DFT results

Q: What does r²SCAN give for an O substitutional on N (next to 6 In) in scandium indium aluminum nitride ScInAlN3 in No. 164 (1 in 24) (remark: doubtful)?
A: The net spin moment of the cell is 0.054 μB and the largest spin moment on one atom is 0.005 μB.